DFT results

compound & symmetry & case & method & remark & result \\
\hline
TaN & #187 & WC prototype, isotropic in-plane tensile strain in (10-10), out-of-plane dimension relaxed & RPBE & - & average in-plane true stress at 0.8% biaxial strain 5.69 GPa; average in-plane true stress at 2% biaxial strain 13.6 GPa; average in-plane true stress at 4% biaxial strain 25.0 GPa; average in-plane true stress at 6% biaxial strain 34.1 GPa; average in-plane true stress at 8% biaxial strain 41.1 GPa; average in-plane true stress at 10% biaxial strain 46.2 GPa \\
gaseous RuI(CO) & - & name: carbonyliodoruthenium & binary-encounter-Bethe (BEB) theory on Hartree-Fock orbitals with an ωB97M-V threshold & not checked against measurements; Hartree-Fock's electronic state may differ from DFT's; a ground state's spin is unsure & electron-impact ionisation rate coefficient for Maxwellian electrons at kT = 2 eV 9.2e-16 m³/s; electron-impact ionisation rate coefficient for Maxwellian electrons at kT = 3 eV 5.6e-15 m³/s; electron-impact ionisation rate coefficient for Maxwellian electrons at kT = 5 eV 2.8e-14 m³/s; electron-impact ionisation rate coefficient for Maxwellian electrons at kT = 10 eV 1.1e-13 m³/s \\
[NiF(H$_2$O)$_5$]⁺ in aqueous solution & - & octahedral, spin multiplicity 3 & B3LYP-D4/C-PCM with 12 explicit outer waters & - & ⟨d(Ni–F)⟩ 2.068 Å; average Ni–OH₂ bond length 2.099 Å; count of donated hydrogen bonds to outer-sphere water 10; number of hydrogen bonds accepted from outer-sphere water molecules 5 \\
N-for-O substitution in amorphous In-Ga oxide with 1 In to every 1 Ga & - & on a threefold O site with Ga (1.84, 1.84 Å) and In (2.18 Å) neighbors in the defect-free host, Fermi energy at the conduction band edge, with respect to ½N$_2$ and ½O$_2$ & HSE06 hybrid DFT & a learned potential made the glass; not checked against measurements, and a related check on crystals missed; one site in one model & formation energy in charge state -1 4.16 eV \\
O_i point defect near the interface of a-HfO$_2$ on a-In$_3$GaZn$_2$O$_8$ & - & 1.0 Å into the amorphous HfO2 from interface 1, bonded to 1 In + 2 O at charge +2, bonded to 1 Hf + 1 In + 1 Zn at charge -2, Fermi level at the VBM of amorphous In3GaZn2O8, against O2 molecules & HISS & one site in one model; not checked against measurements & defect formation energy in charge state +2 -0.70 eV; defect formation energy in charge state +1 -0.92 eV; defect formation energy in charge state 0 0.65 eV; defect formation energy in charge state -1 3.22 eV; defect formation energy in charge state -2 4.87 eV \\
SiH$_2$F on Ru(0001) & - & - & r²SCAN+rVV10//rev-vdW-DF2 & the same calculation in rev-vdW-DF2 missed its lab check; some starts fell apart, so it may be short-lived & E$_{form}$ (ref. HF(g), SiH$_4$(g), H$_2$(g)) -4.04 eV \\
a shorted capacitor of wurtzite ZnO (0001) between Ta-ended TaN(111) electrodes & - & 8 cation planes thick, rock-salt TaN strained to fit the film, single domain & LDA on r²SCAN+rVV10 geometries & the same calculation in HSE06 missed its lab check; an interface reacted; sensitive to the k-mesh; carriers spilled into the film in r2SCAN+rVV10, so barriers and fields reflect a pinned band edge, not the interface & electron injection barrier at the electrode from which the polarization points away -0.47 eV; E$_C$ − E$_F$ at the interface that the polarisation points towards -0.46 eV; hole barrier height for polarization directed away from the interface 1.23 eV; hole Schottky barrier height with polarization pointing toward the interface 1.22 eV \\
transformation of HF plus Ti(OH)$_3$(NH$_2$) into NH$_3$ plus TiF(OH)$_3$ under aqueous conditions & - & solutes in molecular (undissociated) form, 1 M in pure water, implicit solvation only & ωB97M-V/C-PCM//B3LYP-D4 & checked against only a few measurements & Gibbs free energy change for the reaction at 25 °C -71.4 kJ mol⁻¹ \\